Computed values

Within r2SCAN, an O vacancy with added S near the interface of amorphous SiO2 on amorphous InGaZnO4 (model 2) (1.2 Å into the amorphous InGaZnO4 from interface 1) (remark: one site in one model; not checked against measurements) is found to have a binding energy E_b referenced to an isolated S atom, positive for a bound state, with the defect charge unchanged at +1 of 3.76 eV.
Within HSE06, S-decorated O vacancy near the interface of amorphous HfO₂ on amorphous In₂O₃ (2.0 Å into the amorphous HfO2 from interface 1) (remark: one site in one model; not checked against measurements) is found to have a binding energy E_b referenced to an isolated S atom, positive for a bound state, with the defect charge unchanged at 0 of 3.96 eV.
S-decorated O vacancy near the interface of amorphous Al₂O₃ on amorphous InGaZnO₄ (0.6 Å into the amorphous Al2O3 from interface 1) was studied in r2SCAN (remark: one site in one model; a lower structure may be missing; includes a wider rearrangement of the stack; not checked against measurements), where its binding energy E_b referenced to an isolated S atom, positive for a bound state, with the defect charge unchanged at +2 equals 1.12 eV.